Computed values

compound; space group; system; theory; remark; result
monoclinic HfO2; -; La_Hf-F_O complex, charge -1, spin 1/2, on the O site with 3 Hf at a mean 2.08 Å, about C1 symmetry, nucleus: Hf with 7 O at 2.04 to 2.25 Å, 5.62 Å from the atom with the most spin; PBEsol on HSE06 geometries; this charge is never the stable one; Voronoi atomic spin population ρ 0.014 electrons
ordered Hf0.5Zr0.5O2; Pc; Y_Hf-Sr_Hf complex, polar orthorhombic phase, Hf and Zr in alternate (001) planes, charge 0, spin 1/2, about C1 symmetry, nucleus: Y with 8 O at 2.11 to 2.53 Å, part of the defect, 4.35 Å from the atom with the most spin; HSE06 hybrid DFT; a lower, rearranged state exists; "Voronoi atomic spin population ρ 0.001 electrons; net p-electron spin within the atom's projector augmented-wave sphere 0.001 electrons"
Si-I; -; Pt_Si-Bi_Si complex, charge 0, spin 1/2, about Cs symmetry, nucleus: Si with 4 Si at 2.34 to 2.36 Å, 3.61 Å from the atom with the most spin, mean of 2 alike; HSE06 hybrid DFT; the ground state is unsure; "Voronoi atomic spin population ρ 0.023 electrons; s contribution to the site's PAW-sphere spin magnetisation 0.002 electrons; net p-electron spin within the atom's projector augmented-wave sphere 0.006 electrons; d-orbital spin population in the atom's PAW sphere 0.002 electrons"
3C-SiC; -; point defect Pt_Si, 3C polytype, charge +1, spin 1/2, about C1 symmetry, nucleus: C with 3 Si at 1.86 to 1.89 Å and 1 Pt at 2.03 Å, 2.03 Å from the atom with the most spin; r2SCAN on HSE06 geometries; -; Voronoi atomic spin population ρ 0.219 electrons
ZB GaAs; -; V_Ga-Te_As complex, charge 0, spin 1, about C3v symmetry, nucleus: Te with 3 Ga at 2.64 Å, part of the defect, 3.68 Å from the atom with the most spin; PBEsol on HSE06 geometries; "the ground state is unsure; probably depends on the cell's size"; Voronoi atomic spin population ρ 0.019 electrons
sinoite (Si2N2O); -; point defect Ni_Si, charge -2, spin 1, about C1 symmetry, nucleus: Si with 1 O at 1.57 Å and 3 N at 1.74 to 1.75 Å, 3.06 Å from the atom with the most spin; HSE06 hybrid DFT; -; "Voronoi atomic spin population ρ 0.005 electrons; s contribution to the site's PAW-sphere spin magnetisation 0.002 electrons; net p-electron spin within the atom's projector augmented-wave sphere 0.003 electrons; d-orbital spin population in the atom's PAW sphere 0.002 electrons"
ZnGaInO4; P2/m; Li_Zn-Al_Zn complex, Ga and Zn ordered in rows, charge +1, spin 1/2, about C1 symmetry, nucleus: Ga with 5 O at 1.87 to 2.12 Å, 1.92 Å from the atom with the most spin; r2SCAN on HSE06 geometries; -; Voronoi atomic spin population ρ -0.011 electrons
zinc-blende SiGe; F-43m; Y on Si's site, an ordered alloy, charge 0, spin 1/2, about Cs symmetry, nucleus: Si with 4 Ge at 2.37 to 2.42 Å, 2.37 Å from the atom with the most spin, mean of 2 alike; PBEsol on HSE06 geometries; sensitive to the k-mesh; Voronoi atomic spin population ρ 0.016 electrons
beta-Si3N4; P63/m; Si_N-O_N complex, charge -1, spin 1/2, on the N site with 3 Si at a mean 1.74 Å and the N site with 3 Si at a mean 1.74 Å, about C1 symmetry, nucleus: Si with 3 Si at 2.17 to 2.19 Å, part of the defect, 2.54 Å from the atom with the most spin; PBEsol on HSE06 geometries; -; Voronoi atomic spin population ρ 0.114 electrons
diamond-cubic Ge; Fd-3m; S_Ge-B_Ge complex, at the measured lattice, charge 0, spin 1/2, about Cs symmetry, nucleus: Ge with 4 Ge at 2.45 Å, 6.12 Å from the atom with the most spin, mean of 2 alike; r2SCAN on HSE06 geometries; -; Voronoi atomic spin population ρ 0.022 electrons
HfSiO4; I41/amd; F on O's site next to N on O's site, charge -1, spin 1/2, about Cs symmetry, nucleus: Hf with 1 N at 2.08 Å, 6 O at 2.11 to 2.32 Å and 1 F at 2.29 Å, 3.37 Å from the atom with the most spin; r2SCAN on HSE06 geometries; this charge is never the stable one; Voronoi atomic spin population ρ 0.021 electrons
zinc-blende GaP; F-43m; Zn_Ga-O_P complex, charge -1, spin 1/2, about Cs symmetry, nucleus: Ga with 4 P at 2.35 to 2.37 Å, 3.92 Å from the atom with the most spin, mean of 2 alike; r2SCAN on HSE06 geometries; this charge is never the stable one; Voronoi atomic spin population ρ 0.026 electrons
cubic diamond (C); -; point defect Ag_C, charge -2, spin 1/2, about Cs symmetry, nucleus: C with 4 C at 1.52 to 1.55 Å, 5.34 Å from the atom with the most spin, mean of 2 alike; r2SCAN on HSE06 geometries; -; Voronoi atomic spin population ρ 0.015 electrons
monoclinic ZrO2; P21/c; Si on Zr's site next to Y on Zr's site, charge 0, spin 1/2, about C1 symmetry, nucleus: Y with 7 O at 2.14 to 2.39 Å, part of the defect, 4.01 Å from the atom with the most spin; r2SCAN on HSE06 geometries; a lower, rearranged state exists; Voronoi atomic spin population ρ 0.000 electrons
rutile SnO2; P42/mnm; point defect Ir_Sn, charge +2, spin 1/2, about D2h symmetry, nucleus: Sn with 6 O at 2.05 to 2.12 Å, 3.22 Å from the atom with the most spin, mean of 2 alike; PBEsol on HSE06 geometries; -; Voronoi atomic spin population ρ -0.001 electrons
α-quartz GeO2; P3121; Hf_Ge-Hf_Ge complex, charge +1, spin 1/2, about C1 symmetry, nucleus: Ge with 4 O at 1.72 to 1.75 Å, 3.68 Å from the atom with the most spin; HSE06 hybrid DFT; a lower, rearranged state exists; "Voronoi atomic spin population ρ 0.000 electrons; s contribution to the site's PAW-sphere spin magnetisation -0.001 electrons; net p-electron spin within the atom's projector augmented-wave sphere -0.001 electrons; d-orbital spin population in the atom's PAW sphere 0.001 electrons"